{"compound": "lithium molybdate(IV)", "space_group": "C2/m, No. 12", "method": "r2SCAN+U", "electron mass parallel to the b-axis [mₑ]": 1.3, "effective mass m_n* for electrons 8° away from [101] [mₑ]": 1.4, "effective mass m_n* for electrons 7° away from [10−1] [mₑ]": 3.1}
{"compound": "cadmium metavanadate", "space_group": "C2/m, No. 12", "method": "r2SCAN", "electron m* at 3° relative to the c axis [mₑ]": 3.1, "electron mass parallel to the b-axis [mₑ]": 3.5, "m_e* at 3° from the (100) plane normal [mₑ]": 24}
{"compound": "caesium dithionate", "space_group": "P63mc, No. 186", "method": "r2SCAN", "m_n* parallel to the (001) plane [mₑ]": 0.65, "c-axis electron effective mass [mₑ]": 3.3}
{"compound": "Ba2LaCo2TaO8", "space_group": "P2/m, No. 10", "method": "r2SCAN+U", "electron mass parallel to the b-axis [mₑ]": 0.31, "m_e* along a [mₑ]": 0.31}
{"compound": "dicalcium stannate", "space_group": "Pbam, No. 55", "method": "r2SCAN", "c-axis electron effective mass [mₑ]": 0.33, "m_e* along a [mₑ]": 0.42, "electron mass parallel to the b-axis [mₑ]": 0.46}
{"compound": "WMo2Se4S2", "space_group": "P3m1", "method": "r2SCAN+rVV10", "m_n* parallel to the (001) plane [mₑ]": 0.29}
{"compound": "bismuth copper fluoride (BiCuF5)", "space_group": "C2/c, No. 15", "method": "r2SCAN", "m_e* at 4° from the (100) plane normal [mₑ]": 1.9, "electron m* at 4° relative to the c axis [mₑ]": 11, "electron mass parallel to the b-axis [mₑ]": 23}
{"compound": "KMn5S8", "space_group": "P-1", "method": "r2SCAN", "effective mass m_n* for electrons 21° away from [110] [mₑ]": 0.84, "m_e* at 31° from the (100) plane normal [mₑ]": 1.5, "electron m* at 14° relative to the c axis [mₑ]": 1.8}
{"compound": "VPO4", "space_group": "P63mc", "method": "r2SCAN+U", "m_n* parallel to the (001) plane [mₑ]": 2.3, "c-axis electron effective mass [mₑ]": 8.6}
{"compound": "LiMnO(PO4)", "space_group": "P-1", "method": "r2SCAN+U", "m_e* at 26° from the (100) plane normal [mₑ]": 1.3, "effective mass m_n* for electrons 20° away from [1−10] [mₑ]": 5.4, "electron m* at 17° relative to the c axis [mₑ]": 28}
{"compound": "calcium chromium nitride (Ca4CrN4)", "space_group": "Pnma, No. 62", "method": "r2SCAN", "c-axis electron effective mass [mₑ]": 4.2, "m_e* along a [mₑ]": 7.5, "electron mass parallel to the b-axis [mₑ]": 10}
{"compound": "Cs2TlCd2Cl7", "space_group": "I4/mmm", "method": "r2SCAN+rVV10", "m_n* parallel to the (001) plane [mₑ]": 0.36, "c-axis electron effective mass [mₑ]": 2.0}